| compound | case | functional | remark | Ru-O bond length in the transition state (breaking bond) [angstrom] | magnitude of the imaginary frequency at the transition state in the rigid-slab approximation [cm^-1] | Bader charge on the adsorbate in the transition state (net) [e] | ZPE difference between transition state and initial state [eV] |
|---|---|---|---|---|---|---|---|
| reaction Ru(acac)2(CO)2* → Ru(acac)(CO)2* + acac* on Ru(0001) precovered with 1.9 acac per nm² | 1.59 nm² cell, acac: acetylacetonate | rev-vdW-DF2 | a lower path may have been missed; DFT didn't follow the whole path | 2.26 | 119 | -1.42 | -0.07 |